Calculated properties

According to PBE, LaN$_{2}$Ta (space group P4/nmm) has a cell volume per atom of 15.8 A^3/atom. At the r2SCAN level, IrPTh (space group P6$_{3}$/mmc) shows a magnetic moment per atom of 0.00 μ_B/atom.